DFT results

At the optB88-vdW level, the NbRu5Si4 (110) surface in P4/mmm, #123 (6.2 Å slab) shows a work function of 5.01 eV.

At the MS-B86bl level, In8Al2AsPSb8 in C222 (remark: doubtful: the gap is so narrow that the bands may be crossed or inverted) shows a calculated band gap E_g of 0.02 eV.

According to SevenNet-l3i5 (machine-learned potential), the NbNiAs (001) surface in Pnma, #62 (7.2 Å slab) has a surface energy σ of 1.47 J/m2.

According to EV93, the MgNi6In5 (100) surface in C2/m, #12 (19.6 Å slab) has a work function of 3.93 eV.

According to HISS, the V5Ru2 (100) surface in C2/m, #12 (9.3 Å slab) (remark: doubtful: it includes the strain energy of another functional's geometry) has a surface energy σ of 3.60 J/m2.

At the GGA-PBEsol level, Fe at the Ni position (next to 6 Co, 4 Cr and 2 Ni) in Cr2Co3Ni3 in Pmmm, #47 (1 in every 12 substituted) (remark: doubtful) shows a DOS within ~0.4 eV of E_F of 1.153 states/eV per atom, a degree of spin polarisation around E_F of 61.77 %, a M_tot per cell of 3.098 Bohr magnetons and a maximum local spin moment of 1.768 Bohr magnetons.

At the GGA-PBEsol level, the Ti2NbAl5 (100) surface in I4/mmm, #139 (7.8 Å slab) shows a work function of 4.29 eV.

According to r²SCAN+rVV10, Ge at the Bi position in NaBiTi2O6 in P4mm, #99 (1 in every 4 substituted) has a M_tot per cell of 1 Bohr magnetons and a maximum local spin moment of 0.199 Bohr magnetons.

At the PET-OMat-S+D3(BJ) (machine-learned potential) level, the CsCl-type ScCo (110) surface (13.0 Å slab) shows a surface energy σ of 2.17 J/m2.

At the GGA-PBEsol level, the ZrAl2Si (100) surface in I4/mmm, #139 (5.7 Å slab) shows a work function of 4.53 eV.

According to r²SCAN+rVV10, a nanosheet of MoVSe2Te2 in Pm, #6 (1-layer) has a cleaving energy of 0.41 J/m2.

At the r²SCAN+rVV10 level, a neutral Nb-on-Co antisite in NbCoAl5 in P4/mmm (28-atom cell, from the pure elements) shows an energy of formation of 3.51 eV.